{"formula": "Ti2Co3Ag2", "sg": "R3m", "xc": "EAM (force field)", "shear modulus (VRH average) [GPa]": 47.61, "isotropic Young's modulus in the Voigt–Reuss–Hill (VRH) scheme [GPa]": 128.1, "elastic stiffness c11 [GPa]": 217.3, "elastic stiffness c12 [GPa]": 103.6, "elastic stiffness c13 [GPa]": 91.25, "elastic stiffness c33 [GPa]": 237.3}
{"formula": "K2ScH5", "sg": "P4/mmm", "case": "constrained to the K2AlH5 lattice", "xc": "PET-OMat-S (machine-learned potential)", "shear modulus (VRH average) [GPa]": 11.54, "isotropic Young's modulus in the Voigt–Reuss–Hill (VRH) scheme [GPa]": 30.53, "elastic stiffness c11 [GPa]": 46.36, "elastic stiffness c12 [GPa]": 8.30, "elastic stiffness c13 [GPa]": 17.24, "elastic stiffness c33 [GPa]": 102.4}
{"formula": "Cd3SbI3", "sg": "Pm-3m", "xc": "PET-OMat-S (machine-learned potential)", "shear modulus (VRH average) [GPa]": 14.50, "isotropic Young's modulus in the Voigt–Reuss–Hill (VRH) scheme [GPa]": 37.64, "elastic stiffness c11 [GPa]": 55.39, "elastic stiffness c12 [GPa]": 18.85, "elastic stiffness c44 [GPa]": 12.42, "Hill-averaged Poisson ratio": 0.298}
{"formula": "BaAg2SiS3Se", "sg": "P1", "xc": "MACE-MPA-0 (machine-learned potential)", "shear modulus (VRH average) [GPa]": 15.82, "isotropic Young's modulus in the Voigt–Reuss–Hill (VRH) scheme [GPa]": 41.48, "Hill-averaged Poisson ratio": 0.311, "aggregate compressional wave velocity VP [km/s]": 3.491, "speed of sound (shear waves, polycrystal) [km/s]": 1.827, "Debye temperature derived from elastic moduli [K]": 209.8}
{"formula": "NiMo5", "sg": "Cmmm", "xc": "EAM (force field)", "shear modulus (VRH average) [GPa]": 105.6, "isotropic Young's modulus in the Voigt–Reuss–Hill (VRH) scheme [GPa]": 271.8, "Hill-averaged Poisson ratio": 0.287, "aggregate compressional wave velocity VP [km/s]": 6.001, "speed of sound (shear waves, polycrystal) [km/s]": 3.277, "Debye temperature derived from elastic moduli [K]": 439.6}
{"formula": "IrNi2Cu2Al5", "sg": "P4mm", "xc": "PET-OMat-S (machine-learned potential)", "shear modulus (VRH average) [GPa]": 59.03, "isotropic Young's modulus in the Voigt–Reuss–Hill (VRH) scheme [GPa]": 156.7, "elastic stiffness c11 [GPa]": 196.8, "elastic stiffness c12 [GPa]": 122.2, "elastic stiffness c13 [GPa]": 136.4, "elastic stiffness c33 [GPa]": 175.7}
{"formula": "CuAg7", "sg": "I4/mmm", "xc": "SevenNet-0 (machine-learned potential)", "remark": "doubtful", "shear modulus (VRH average) [GPa]": 16.77, "isotropic Young's modulus in the Voigt–Reuss–Hill (VRH) scheme [GPa]": 47.48, "elastic stiffness c11 [GPa]": 107.9, "elastic stiffness c12 [GPa]": 85.89, "elastic stiffness c44 [GPa]": 22.27, "maximum phonon frequency at Γ (simulation cell) [cm^-1]": 172.8}
{"formula": "NiPdSi2O8", "sg": "Imm2", "xc": "PET-MAD-S 1.6 (machine-learned potential)", "shear modulus (VRH average) [GPa]": 87.68, "isotropic Young's modulus in the Voigt–Reuss–Hill (VRH) scheme [GPa]": 236.7, "Hill-averaged Poisson ratio": 0.350, "aggregate compressional wave velocity VP [km/s]": 8.265, "speed of sound (shear waves, polycrystal) [km/s]": 3.975, "Debye temperature derived from elastic moduli [K]": 646.6}
{"formula": "InB6As3Sb4", "sg": "R3m", "xc": "MACE-MPA-0 (machine-learned potential)", "shear modulus (VRH average) [GPa]": 20.52, "isotropic Young's modulus in the Voigt–Reuss–Hill (VRH) scheme [GPa]": 55.77, "elastic stiffness c11 [GPa]": 147.4, "elastic stiffness c12 [GPa]": 62.19, "elastic stiffness c13 [GPa]": 31.82, "elastic stiffness c33 [GPa]": 82.83}
{"formula": "ZnSiO3", "sg": "R3c", "xc": "rigid-ion Morse (force field)", "shear modulus (VRH average) [GPa]": 74.88, "isotropic Young's modulus in the Voigt–Reuss–Hill (VRH) scheme [GPa]": 198.5, "elastic stiffness c11 [GPa]": 406.4, "elastic stiffness c12 [GPa]": 166.6, "elastic stiffness c13 [GPa]": 73.19, "elastic stiffness c33 [GPa]": 309.0}
{"formula": "CuGa3As2Se2", "sg": "P-4m2", "xc": "PBEsol", "shear modulus (VRH average) [GPa]": 34.74, "isotropic Young's modulus in the Voigt–Reuss–Hill (VRH) scheme [GPa]": 89.21, "elastic stiffness c11 [GPa]": 121.9, "elastic stiffness c12 [GPa]": 31.62, "elastic stiffness c13 [GPa]": 53.29, "elastic stiffness c33 [GPa]": 98.96}
{"formula": "Mg5CoNi2O8", "sg": "P4/mmm", "xc": "r2SCAN", "remark": "not the ground state", "shear modulus (VRH average) [GPa]": 115.8, "isotropic Young's modulus in the Voigt–Reuss–Hill (VRH) scheme [GPa]": 286.7, "elastic stiffness c11 [GPa]": 341.7, "elastic stiffness c12 [GPa]": 113.3, "elastic stiffness c13 [GPa]": 102.0, "elastic stiffness c33 [GPa]": 322.8}
{"formula": "La2Zn5Al3", "sg": "P-4m2", "xc": "PBEsol", "shear modulus (VRH average) [GPa]": 41.39, "isotropic Young's modulus in the Voigt–Reuss–Hill (VRH) scheme [GPa]": 105.5, "elastic stiffness c11 [GPa]": 132.7, "elastic stiffness c12 [GPa]": 38.13, "elastic stiffness c13 [GPa]": 63.17, "elastic stiffness c33 [GPa]": 109.1}
{"formula": "PdNiCuSb", "sg": "Pmmm", "xc": "SevenNet-0 (machine-learned potential)", "shear modulus (VRH average) [GPa]": 18.04, "isotropic Young's modulus in the Voigt–Reuss–Hill (VRH) scheme [GPa]": 51.79, "Hill-averaged Poisson ratio": 0.435, "aggregate compressional wave velocity VP [km/s]": 4.020, "speed of sound (shear waves, polycrystal) [km/s]": 1.359, "Debye temperature derived from elastic moduli [K]": 187.1}
{"formula": "NbMnIrAl", "sg": "F-43m", "xc": "HSE06", "shear modulus (VRH average) [GPa]": 148.7, "isotropic Young's modulus in the Voigt–Reuss–Hill (VRH) scheme [GPa]": 371.1, "elastic stiffness c11 [GPa]": 423.2, "elastic stiffness c12 [GPa]": 156.6, "elastic stiffness c44 [GPa]": 159.9, "Hill-averaged Poisson ratio": 0.248}
{"formula": "W2Ru5", "sg": "R-3m", "xc": "PET-OMAD-S (machine-learned potential)", "shear modulus (VRH average) [GPa]": 137.6, "isotropic Young's modulus in the Voigt–Reuss–Hill (VRH) scheme [GPa]": 359.8, "elastic stiffness c11 [GPa]": 519.0, "elastic stiffness c12 [GPa]": 230.5, "elastic stiffness c13 [GPa]": 178.7, "elastic stiffness c33 [GPa]": 594.4}
{"formula": "Rb2NaFeBr6", "sg": "Fm-3m", "xc": "PBEsol", "remark": "not the ground state", "shear modulus (VRH average) [GPa]": 8.65, "isotropic Young's modulus in the Voigt–Reuss–Hill (VRH) scheme [GPa]": 22.66, "elastic stiffness c44 [GPa]": 6.58, "maximum spin magnetic moment on a single atom [Bohr magnetons]": 3.769, "Hill-averaged Poisson ratio": 0.309, "aggregate compressional wave velocity VP [km/s]": 2.823}
{"formula": "TaTi2Cr4Mo", "sg": "Pmmm", "xc": "MACE-MPA-0 (machine-learned potential)", "shear modulus (VRH average) [GPa]": 62.73, "isotropic Young's modulus in the Voigt–Reuss–Hill (VRH) scheme [GPa]": 169.6, "Hill-averaged Poisson ratio": 0.352, "aggregate compressional wave velocity VP [km/s]": 5.677, "speed of sound (shear waves, polycrystal) [km/s]": 2.716, "Debye temperature derived from elastic moduli [K]": 375.7}
{"formula": "Ce5P4S", "sg": "Immm", "xc": "PET-OMat-S (machine-learned potential)", "shear modulus (VRH average) [GPa]": 44.26, "isotropic Young's modulus in the Voigt–Reuss–Hill (VRH) scheme [GPa]": 109.4, "Hill-averaged Poisson ratio": 0.235, "aggregate compressional wave velocity VP [km/s]": 4.656, "speed of sound (shear waves, polycrystal) [km/s]": 2.739, "Debye temperature derived from elastic moduli [K]": 312.9}
{"formula": "Ta2Pt2SiGe", "sg": "Pm", "xc": "MACE-MPA-0 (machine-learned potential)", "shear modulus (VRH average) [GPa]": 49.81, "isotropic Young's modulus in the Voigt–Reuss–Hill (VRH) scheme [GPa]": 135.4, "Hill-averaged Poisson ratio": 0.359, "aggregate compressional wave velocity VP [km/s]": 3.948, "speed of sound (shear waves, polycrystal) [km/s]": 1.851, "Debye temperature derived from elastic moduli [K]": 245.0}
{"formula": "La2W2C3", "sg": "C2/m", "xc": "SevenNet-l3i5 (machine-learned potential)", "shear modulus (VRH average) [GPa]": 39.03, "isotropic Young's modulus in the Voigt–Reuss–Hill (VRH) scheme [GPa]": 105.8, "Hill-averaged Poisson ratio": 0.355, "aggregate compressional wave velocity VP [km/s]": 4.309, "speed of sound (shear waves, polycrystal) [km/s]": 2.043, "Debye temperature derived from elastic moduli [K]": 264.7}
{"formula": "Sr4TeSe3", "sg": "I4/mmm", "xc": "PET-MAD-S 1.6+D3(BJ) (machine-learned potential)", "shear modulus (VRH average) [GPa]": 28.65, "isotropic Young's modulus in the Voigt–Reuss–Hill (VRH) scheme [GPa]": 70.40, "maximum phonon frequency at Γ (simulation cell) [cm^-1]": 171.8, "E − E(P4/mmm ordering) [meV atom⁻¹]": 1.086, "Hill-averaged Poisson ratio": 0.228, "aggregate compressional wave velocity VP [km/s]": 4.181}
{"formula": "HfFeCd4", "sg": "F-43m", "xc": "SevenNet-l3i5 (machine-learned potential)", "remark": "not the ground state", "shear modulus (VRH average) [GPa]": 17.17, "isotropic Young's modulus in the Voigt–Reuss–Hill (VRH) scheme [GPa]": 47.05, "elastic stiffness c11 [GPa]": 76.18, "elastic stiffness c12 [GPa]": 52.57, "elastic stiffness c44 [GPa]": 22.07, "Hill-averaged Poisson ratio": 0.370}
{"formula": "Sn4GeTe5", "sg": "I4", "xc": "PET-OMAD-S (machine-learned potential)", "shear modulus (VRH average) [GPa]": 20.20, "isotropic Young's modulus in the Voigt–Reuss–Hill (VRH) scheme [GPa]": 51.39, "elastic stiffness c11 [GPa]": 103.0, "elastic stiffness c12 [GPa]": 17.50, "elastic stiffness c13 [GPa]": -0.62, "elastic stiffness c33 [GPa]": 101.0}
{"formula": "Cu4Se3", "sg": "I41/amd", "xc": "MACE-MPA-0 (machine-learned potential)", "shear modulus (VRH average) [GPa]": 5.41, "isotropic Young's modulus in the Voigt–Reuss–Hill (VRH) scheme [GPa]": 15.65, "elastic stiffness c11 [GPa]": 57.83, "elastic stiffness c12 [GPa]": 28.71, "elastic stiffness c13 [GPa]": 58.04, "elastic stiffness c33 [GPa]": 116.8}
{"formula": "ZrPd4Au4", "sg": "I4/mmm", "xc": "PET-OMat-S (machine-learned potential)", "shear modulus (VRH average) [GPa]": 46.86, "isotropic Young's modulus in the Voigt–Reuss–Hill (VRH) scheme [GPa]": 127.0, "elastic stiffness c11 [GPa]": 227.3, "elastic stiffness c12 [GPa]": 99.14, "elastic stiffness c13 [GPa]": 120.8, "elastic stiffness c33 [GPa]": 184.6}
{"formula": "Hf4VC2N3", "sg": "I4mm", "xc": "SevenNet-l3i5 (machine-learned potential)", "shear modulus (VRH average) [GPa]": 104.2, "isotropic Young's modulus in the Voigt–Reuss–Hill (VRH) scheme [GPa]": 271.6, "elastic stiffness c11 [GPa]": 465.7, "elastic stiffness c12 [GPa]": 208.5, "elastic stiffness c13 [GPa]": 153.7, "elastic stiffness c33 [GPa]": 243.7}
{"formula": "FePt3", "sg": "R-3m", "case": "constrained to the MoPt3 lattice", "xc": "EAM (force field)", "shear modulus (VRH average) [GPa]": 40.06, "isotropic Young's modulus in the Voigt–Reuss–Hill (VRH) scheme [GPa]": 111.1, "elastic stiffness c11 [GPa]": 235.6, "elastic stiffness c12 [GPa]": 143.4, "elastic stiffness c13 [GPa]": 125.3, "elastic stiffness c33 [GPa]": 215.4}
{"formula": "MnPd3Ni4", "sg": "I4/mmm", "xc": "PBEsol", "shear modulus (VRH average) [GPa]": 87.75, "isotropic Young's modulus in the Voigt–Reuss–Hill (VRH) scheme [GPa]": 229.3, "elastic stiffness c11 [GPa]": 272.6, "elastic stiffness c12 [GPa]": 158.4, "elastic stiffness c13 [GPa]": 163.8, "elastic stiffness c33 [GPa]": 264.0}
{"formula": "Au8Zn2Cd", "sg": "C2/m", "xc": "MACE-MPA-0 (machine-learned potential)", "shear modulus (VRH average) [GPa]": 18.71, "isotropic Young's modulus in the Voigt–Reuss–Hill (VRH) scheme [GPa]": 53.16, "Hill-averaged Poisson ratio": 0.421, "aggregate compressional wave velocity VP [km/s]": 2.972, "speed of sound (shear waves, polycrystal) [km/s]": 1.099, "Debye temperature derived from elastic moduli [K]": 142.5}
{"formula": "Ba2UCrO6", "sg": "Fm-3m", "xc": "PET-OMat-S (machine-learned potential)", "shear modulus (VRH average) [GPa]": 74.36, "isotropic Young's modulus in the Voigt–Reuss–Hill (VRH) scheme [GPa]": 187.4, "elastic stiffness c11 [GPa]": 239.6, "elastic stiffness c12 [GPa]": 75.80, "elastic stiffness c44 [GPa]": 69.71, "Hill-averaged Poisson ratio": 0.260}
{"formula": "AuBi3O6", "sg": "P2/m", "xc": "WC", "shear modulus (VRH average) [GPa]": 32.45, "isotropic Young's modulus in the Voigt–Reuss–Hill (VRH) scheme [GPa]": 87.71, "Hill-averaged Poisson ratio": 0.351, "aggregate compressional wave velocity VP [km/s]": 3.780, "speed of sound (shear waves, polycrystal) [km/s]": 1.809}